When lanthanum tantalum nitride (La₃Ta₂N₆) (I4/mmm, no. 139) (r2SCAN structure) is calculated with r2SCAN with spin–orbit coupling + Boltzmann transport with a constant mean free path (remark: the same calculation in r2SCAN missed its lab check; so anisotropic that a polycrystal's value can lie far from the mean; numerically unsure, as it hardly conducts in one direction), the apparent carrier density from the size of the mean Hall coefficient at 295 K is 0.277 ×10²² cm⁻³. When the point defect Si_B in cubic BN (charge +1) is calculated with r²SCAN (remark: such values missed their lab check), the initial-state N 1s binding-energy shift from the perfect crystal (mean over 4 atoms 1.7 Å from the defect's centre) is 0.99 eV. We ran r2SCAN with semicore states on an O atom (bonded to 3 In and 1 Ga at 1.92 to 2.45 Å) in amorphous indium gallium zinc oxide with an atomic ratio of In:Ga:Zn = 2:1:1 (defect-free, quenched sample 3) (remark: such values missed their lab check; a learned potential made the glass) and found that its quadrupole coupling C_Q of ¹⁷O is 1.86 MHz. We ran rev-vdW-DF2 on the loss of one O atom from adsorbed O₃ to the Rh(111) surface, leaving O₂* and O*, at an oxygen precoverage of 9.9 atoms per nm² (1.01 nm² cell) (remark: this method missed its lab check on clean surfaces' barriers; the saddle has no imaginary mode on a rigid slab; the layer rearranges into a higher form than its reference, and a lower one may exist; the search may have missed a lower arrangement of the layer) and found that its energy of the transition state relative to the gas-phase reactant is -1.01 eV. When the gas-phase dissociative electron attachment e⁻ + ReI3 → ReI2⁻ + I is calculated with r2SCAN-D4//ωB97X-D3(BJ) (remark: not checked against measurements), the thermochemical threshold energy at 0 K is 0.29 eV. We ran a collision-limit estimate on ωB97M-V//PBE0-D3(BJ) with Lindemann falloff on the gas-phase reaction NH2CH2CH2NH2 → CH2CH2NH2 + NH2 (remark: not checked against measurements) and found that its log10 of an upper bound on the rate constant in s⁻¹ (300 °C, in 100 Pa of N2) is -14.0. When the aqueous reaction H2O + GeH4 → H2 + GeH3(OH) (undissociated molecules at 1 mol/L in pure water, no explicit solvent) is calculated with LC-ωPBE-D3(BJ)/SMD//B3LYP-D4 (remark: checked against only a few measurements), the Gibbs energy of reaction at 25 °C is 5.3 kJ/mol. We ran RPBE ΔSCF on r2SCAN+rVV10 geometries on a surface Si atom (bonded to 4 Ni and Si, and to O of the adsorbate; level with the adsorbate-free surface's top heavy atom) beside intact adsorbed WOCl4 on bare NiSi(010), in the setting Pnma, whose b is the shortest axis (coverage 0.89 per nm²) (remark: its lab check passed, but had no case like this; the thin slab distorts; the surface is metastable, as it has a lower form; at best metastable, as a reacted form is lower) and found that its core-level Si 2p3/2 binding energy (from the Fermi level, calibrated to one measured line) is 99.94 eV and its core-level Si 2p3/2 binding-energy shift (relative to the substrate's own line) is 0.26 eV. We ran transition-state theory on HSE06-D3(BJ)//r2SCAN+rVV10 on the reaction [C6H6N]* + MoCl5 → Cl* + [C6H6N]MoCl4 at a full inhibitor layer of aniline (bound by aniline + OH* → C6H6N* + H2O; 4.5 per nm²) on amorphous Al₂O₃ surface bearing 7.2 OH groups per nm² (1.11 nm² cell, gas at 10 Pa) (remark: not checked against measurements; a higher saddle may lie on the way; from a constrained structure, not a true saddle; its electronic state is in doubt; one patch of a glass that a learned potential made; the constraint may raise the top; the slab has a lower form; with estimated vibrations) and found that its Arrhenius activation energy of the reaction from the adsorbed state (400 °C) is 2.30 eV and its log10 of the rate constant of the reaction from the adsorbed state in s⁻¹ (400 °C) is -6.9. When wurtzite GaN with 8.33% Ca and 8.33% Si on the cation sublattice (stress-free, one quasi-random Ga40Ca4Si4N48 cell, uniform polarization reversal through the layered hexagonal structure) is calculated with DFT-LDA (remark: the same calculation in r2SCAN+rVV10 missed its lab check; real films switch at far lower fields), the intrinsic coercive field from the path's steepest slope (forward) is 41.5 MV/cm and the intrinsic coercive field from the path's steepest slope (backward) is 43.1 MV/cm. When an N atom (bonded to N, and to Si and Ti of the surface) of intact adsorbed N2O on clean C54-TiSi₂(001) (coverage 0.64 per nm²) is calculated with RPBE ΔSCF on r2SCAN+rVV10 geometries (remark: not checked against measurements; the thin slab distorts; the surface is metastable, as it has a lower form; at best metastable, as a reacted form is lower), the core-level N 1s binding-energy shift (relative to N bonded to N in gaseous N2O, after adding the adsorbate-free surface's work function) is -7.20 eV. When calcium-doped ZrO₂ in the polar Pca2_1 phase, Ca on 3.12% of cation sites with compensating V_O on 1.56% of O sites (clamped to the polar phase's (001) plane at +1% biaxial strain, in its own lowest orientation, one quasi-random Zr31CaO63 cell) is calculated with DFT-LDA (remark: not checked against measurements), the shortest edge of the pseudocubic cell is 4.992 Å, the middle edge of the pseudocubic cell is 5.070 Å and the longest edge of the pseudocubic cell is 5.266 Å. When the reaction star-C4* → CCC* + C* on Si-terminated MnP-type RhSi(011) (axes b < a < c) (star-C4: three bare carbon atoms around a fourth) is calculated with harmonic transition-state theory on rev-vdW-DF2 (remark: this method missed its lab check on barriers), the log10 of the forward rate constant in s⁻¹ (200 °C) is 3.1, the log10 of the forward rate constant in s⁻¹ (300 °C) is 4.9, the log10 of the forward rate constant in s⁻¹ (400 °C) is 6.2 and the log10 of the backward rate constant in s⁻¹ (300 °C, per site at unit coverages) is 1.7. When the reaction Ru(acac)2(CO)2* → Ru(acac)2(CO)* + CO* on Ru(0001) precovered with 1.3 acac per nm² (1.59 nm² cell, acac: acetylacetonate) is calculated with rev-vdW-DF2 (remark: this method missed its lab check on clean surfaces' barriers), the activation barrier from the adsorbed reactant is 0.46 eV and the energy of the transition state less that on the clean surface, both relative to the gas is 0.33 eV. We ran HSE on the point defect F_C in 4H-SiC (4H polytype, charge +2, spin 1/2, on the quasi-cubic site of C, about Cs symmetry, nucleus: Si with 3 C at 1.82 to 1.84 Å, with the most spin, mean of 2 alike) (remark: this charge is never the stable one; the isotropic part lacks core polarization) and found that its isotropic ²⁹Si hyperfine coupling a is -96.7 MHz and its axial ²⁹Si hyperfine coupling b (A∥ = a + 2b) is -31.4 MHz. We ran HSE on a Ge dangling bond (backed by two Si and one Ge) with added H near the interface of SiO2 on relaxed Si0.5Ge0.5(001) (0.9 Å into the Si0.5Ge0.5 from interface 1) (remark: one site in one model; a lower structure may be missing; this method missed its lab check) and found that its binding energy (positive if bound) relative to a free H atom (charge 0 before and after) is 3.26 eV, its binding energy (positive if bound) relative to a free H atom (Fermi level at the VBM of Si0.5Ge0.5) is 3.26 eV, its binding energy (positive if bound) relative to a free H atom (Fermi level at mid-gap of Si0.5Ge0.5) is 3.10 eV and its binding energy (positive if bound) relative to a free H atom (Fermi level at the CBM of Si0.5Ge0.5) is 2.64 eV.